Simulation summary

* copper (Fm$\bar{3}$m), (111) cleavage with Nb replacing Cu atoms at the fracture plane, Γ_Nb = 4.52 nm⁻² (1 per 4 primitive 2D cells), cell charge q = 0, cleaved between atomic planes spaced by 2.06 Å: r2SCAN tensile stress across the cleavage plane when rigidly opened by 2.2 Å 3.78 GPa